DFT results

With r2SCAN ΔSCF on r2SCAN+rVV10 geometries, we obtain for a Cl atom (bonded to Al; one of 3 alike) of intact adsorbed AlCl3 on low-quartz SiO$_{2}$(0001), bare, siloxane-terminated (adsorbate coverage of 0.70 per nm²) (remark: not checked against measurements) a chemical shift ΔE$_{b}$ of the chlorine 2p3/2 binding energy relative to chlorine bonded to aluminum in AlCl$_{3}$ vapour of -1.93 eV, a Cl 2p3/2 CLS in the initial-state approximation, relative to Cl bonded to Al in isolated AlCl$_{3}$ molecules of -1.16 eV and a final-state effect on the Cl 2p3/2 core-electron binding energy shift from Cl bonded to Al in gaseous AlCl$_{3}$ of -0.77 eV.
Calculations on a C atom (bonded to N and 3 C) of intact adsorbed tBuNH2 on amorphous HfO$_{2}$ with a surface OH density of 6.7 nm⁻² (adsorbate coverage of 0.84 per nm²) with r2SCAN ΔSCF on r2SCAN+rVV10 geometries (remark: not checked against measurements; one small patch, and a learned potential made the glass) yield a core-level C 1s binding-energy shift (relative to C bonded to N and 3 C in gaseous tBuNH2) of -0.46 eV, an initial-state part of the C 1s shift (relative to C bonded to N and 3 C in gaseous tBuNH2) of 0.68 eV and a final-state (screening) part of the C 1s shift (relative to C bonded to N and 3 C in gaseous tBuNH2) of -1.14 eV.
With optB88-vdW//rev-vdW-DF2, we obtain for Mo((CH3)3CN)2(N(CH3)2)2 adsorbed on Mo(321) precovered with 7.8 O per nm² (in-plane cell area 1.67 nm²) (remark: the same calculation in rev-vdW-DF2 missed its lab check on clean surfaces; the layer rearranges into a higher form than its reference, and a lower one may exist; it may split as it lands) an energy of adsorption (negative = exothermic) of -2.96 eV.
Calculations on a Ga atom (bonded to 4 O; 3.08 Å from the defect) at an O vacancy holding one H (charge -1; as H on metal; the missing O was bonded to 3 Ga; nearest metals Ga at 1.4 Å, Ga at 1.5 Å, Ga at 2.6 Å, Ga at 2.8 Å and Ga at 3.4 Å) in Ga$_{2}$O$_{3}$ in the amorphous state with DFT-r2SCAN (remark: not checked against measurements; a learned potential made the glass; the structure isn't a minimum in HSE06; metals trap two of the electrons; without the cell's charged background, about 0.2 eV higher per unit of positive charge; with the core hole its sign may differ) yield an initial-state ΔBE(Ga 1s) vs. the Ga mean in the defect-free film of 0.18 eV and an initial-state ΔBE(Ga 1s) vs. the same atom without the defect of -0.19 eV.
With r2SCAN ΔSCF, we obtain for an O atom (neighbours Ga at 1.83 Å (which has 4 O), Zn at 1.94 Å (4 O), In at 2.35 Å (6 O), In at 2.50 Å (6 O); 2.53 Å from the defect) at an O vacancy (charge +2; the missing O was bonded to 2 In and 1 Ga; nearest metals Ga at 2.3 Å, In at 2.5 Å, In at 2.6 Å, Zn at 2.9 Å and In at 3.1 Å) in amorphous In-Ga-Zn-O (In:Ga:Zn = 3:2:1) (remark: not checked against measurements; a learned potential made the glass; without the cell's charged background, about 0.2 eV higher per unit of positive charge) an O 1s BE shift vs. mean O BE of the defect-free film of 0.36 eV.